{"compound": "HCl adsorbed on Si-terminated RhSi(011) (MnP type, axes b < a < c) carrying 8.8 preadsorbed Cl per nm²", "system": "in-plane cell area 1.58 nm²", "method": "optB88-vdW//rev-vdW-DF2", "remark": "the same calculation in rev-vdW-DF2 missed its lab check on clean surfaces", "E_ads (negative if bound) [eV]": -0.23}
{"compound": "hydroxylated hexagonal La₂O₃(0001) surface at a coverage of 10.0 OH nm⁻²", "system": "O atom (bonded to H and C; donating an H bond to O) of intact adsorbed acetic acid, surface coverage 0.83 nm⁻²", "method": "PBEsol ΔSCF on r2SCAN+rVV10 geometries", "remark": "its lab check passed, but had no case like this; one of several forms of this termination; the surface is metastable, as it has a lower form; the substrate's O line converged slowly; at best metastable, as a reacted form is lower; a bond of the surface opens; a little less sure, as it converged slowly", "ΔE_B(O 1s) relative to the substrate line [eV]": 3.30}
{"compound": "cubic BP", "system": "Al at an interstitial site, q = +2, spin S = 1/2", "method": "DFT (PBEsol)", "remark": "from a small supercell, whose images affect the defect strongly", "separation between the aluminum atom and each of its 4 nearest boron atoms [Å]": 2.05, "separation between the aluminum atom and each of its 6 nearest phosphorus atoms [Å]": 2.38}
{"compound": "monoclinic ZrO2", "space_group": "P21/c", "system": "interstitial O, net spin 0 μB at charge 0 and 1 μB at charge -1", "method": "DFT (r2SCAN)", "remark": "one charge is never the lowest (negative U)", "mass-weighted lattice relaxation ΔQ between the 0 and -1 charge states [amu^½ Å]": 5.85, "ΔR_max between charge states 0 and -1 [Å]": 0.99}
{"compound": "Ta(HCl)NCl₄* → TaNCl₄* + HCl* on TaN(101̄1) (ε phase, N-term.)", "method": "optB88-vdW//rev-vdW-DF2", "remark": "the same calculation in rev-vdW-DF2 missed its lab check; no saddle, as the path falls straight to the products; a reactant or product has no intact minimum; further bonds break past the saddle", "ΔE_max of the proposed path vs. adsorbed reactant [eV]": 0.20}
{"compound": "reaction O2* → 2 O* on Si/Ti-terminated C54-TiSi2(131) (axes a < b < c)", "method": "optB88-vdW//rev-vdW-DF2", "remark": "not checked against measurements", "surface reaction energy ΔE, each adsorbate in its own cell [eV]": -5.53}
{"compound": "wurtzite Al₀.₆₇Sc₀.₃₃N(0001) film sandwiched between two Mo(110) electrodes under short-circuit boundary conditions", "system": "8 cation planes thick, ordered alloy with zigzag chains of the rarer cation, bcc Mo strained to fit the film, abrupt single-domain model, polarized from bottom to top, with one N vacancy in the layer of cation plane 7 from the bottom, one per 83 Å², neutral cell", "method": "PBEsol with a finer k-mesh on r2SCAN+rVV10 geometries", "remark": "not checked against measurements; includes a slide or shear of the stack", "vacancy formation energy E_f (N₂ reference at 0 K, no correction) [eV]": 3.93}
{"compound": "adsorbed SiH₃Cl on tetragonal WSi₂(112) (Si termination, Si precoverage 14.5 nm⁻²)", "system": "in-plane cell area 1.24 nm²", "method": "rev-vdW-DF2", "remark": "the surface itself rearranges; the layer rearranges into a lower form than its reference; an adsorbed state may be short-lived; the search may have missed a lower arrangement of the layer", "net charge of the adsorbed species by Bader analysis [e]": -0.04, "ΔΦ_ads [eV]": -0.03, "ω_max of the adsorbate (harmonic) [cm⁻¹]": 2193}
{"compound": "interstitial H near the interface of amorphous La2O3 on amorphous SiO2", "system": "1.6 Å into the amorphous La2O3 from interface 2, bonded to 1 La + 1 O at charge +1, bonded to 4 La at charge -1", "method": "hybrid DFT (HSE06)", "remark": "one site in one model; a metastable level; the H stays a proton, with its electrons on the stack's own atoms; this method missed its lab check", "+1/0 trap level above the valence band edge of amorphous La₂O₃ [eV]": 4.18, "trap depth below the conduction band of amorphous La₂O₃, +1/0 transition [eV]": 0.55, "+1/0 trap level above the valence band edge of amorphous SiO₂ [eV]": 6.31, "trap depth below the conduction band of amorphous SiO₂, +1/0 transition [eV]": 1.16}
{"compound": "β-Si₃N₄(0001) (NH₂: 6.0/nm², NH: 6.0/nm²)", "system": "reaction N-Si(SiCl3)Cl2* + NH2 → N-Si(SiCl3)Cl(NH2)* + Cl (ligand's substitution by a radical; following N-H* + Si2Cl6 → N-Si(SiCl3)Cl2* + HCl; the grafted Si is bonded to one NH of the surface; SiCl3 = trichlorosilyl), in-plane supercell area of 1.50 nm²", "method": "RPBE//r2SCAN+rVV10", "remark": "not checked against measurements; a state is metallic, and so sensitive to the k-mesh; the surface has already gained unpaired spins", "adsorption energy prior to reaction (negative values indicate binding) [eV]": -0.88}
{"compound": "amorphous HfO₂ with 6.7 F atoms/nm²", "system": "F atom (bonded to Hf of the surface) of reacted ClF3 (split into ClF2 (on Hf) and F (on Hf)), surface coverage 0.84 nm⁻²", "method": "r2SCAN ΔSCF on r2SCAN+rVV10 geometries", "remark": "not checked against measurements; one small patch, and a learned potential made the glass; the surface is metastable, as it has a lower form; other products may be lower", "F 1s BE shift from the 3-atom average of F bonded to Cl in gas-phase ClF₃ [eV]": -3.41, "initial-state part of the F 1s BE shift, referenced to F bonded to Cl in gaseous ClF₃, mean over 3 such atoms [eV]": -1.86, "final-state (screening) contribution to the F 1s binding-energy shift relative to F bonded to Cl in gaseous ClF₃, averaged over 3 such atoms [eV]": -1.55}
{"compound": "luzonite Ga3AlAs4", "space_group": "P-43m", "system": "interstitial W, an ordered alloy", "method": "hybrid DFT (HSE06)", "remark": "a lower state may be missing; a further charge may be stable; a charge may not be stable; this method missed its lab check", "maximum stable charge state, q_max [e]": 3}
{"compound": "a-InGaO (In:Ga = 2:1)", "system": "O atom (bonded to 2 In and 1 Ga; 3.27 Å from the defect) (the lower in coupling of 2 such) at an O vacancy holding one H (charge -1; as H on metal; the missing O was bonded to 1 In and 2 Ga; nearest metals In at 1.7 Å, Ga at 1.9 Å, Ga at 2.4 Å, In at 3.2 Å and Ga at 3.4 Å)", "method": "HSE06 on r2SCAN geometries", "remark": "such values missed their lab check; a learned potential made the glass; it may ionize in a larger cell; metals trap two of the electrons, and in HSE06 such forms are almost never as stable as charge +1", "oxygen-17 quadrupolar coupling C_Q [MHz]": 4.80}
{"compound": "bare non-crystalline Al₂O₃", "system": "C atom (in C2H5; bonded to 2 H and C, and to Al of the surface) of reacted ZnEt2 (split into C2H5Zn (on O) and C2H5 (on Al)), surface coverage 0.90 nm⁻²", "method": "r2SCAN+rVV10", "remark": "one small patch, and a learned potential made the glass; other products may be lower", "C–H bond length [Å]": 1.10, "C–C bond length [Å]": 1.54, "r(C_ads–Al_surf) [Å]": 1.98, "height z (z = 0 at the top heavy atom of the adsorbate-free surface) [Å]": 1.6}
{"compound": "Zn-doped polar orthorhombic Hf₀.₅Zr₀.₅O₂ (Pca2₁) with Zn on 3.12% of cation sites and charge-compensating vacancies on 1.56% of O sites", "system": "uniform cation-plane-crossing switching path through Pbcm (oxygen crosses), (111) film, ε_biax = 0%, one quasirandom Zr₁₆Hf₁₅ZnO₆₃ cell", "method": "HSE06 on r2SCAN+rVV10 geometries", "calculated E_gap (at the transition state) [eV]": 4.91}
{"compound": "the reaction CoCl2* → CoCl* + Cl* on Al/Co-terminated CoAl(110) precovered with 14.3 Al per nm²", "system": "0.91 nm² cell", "method": "RPBE//rev-vdW-DF2", "remark": "the surface itself rearranges; an adsorbed state may be short-lived", "reverse E_a relative to isolated adsorbed products [eV]": 0.40}